Calculated properties

Formula  System  Method  Remark  Minimum O–Al bond length [angstrom]  Maximum O–Al bond length [angstrom]  O–Si(ads) bond length [angstrom]  H···A hydrogen-bond length (accepted from O) [angstrom]
α-Al<sub>2</sub>O<sub>3</sub> (0001) (hydroxylated, bridging OH: 15.3 nm⁻²)  surface O atom (bonded to 2 Al, and to Si of the adsorbate; accepting an H bond from O; 0.2 Å above the adsorbate-free surface's top heavy atom) beside the adsorbed product of the step O-H* + SiMe2(NMe2)2 → O-SiMe2(NMe2)* + HNMe2, coverage 0.73 per nm²  r2SCAN+rVV10  the product may have lower forms  1.85  2.07  1.64  2.24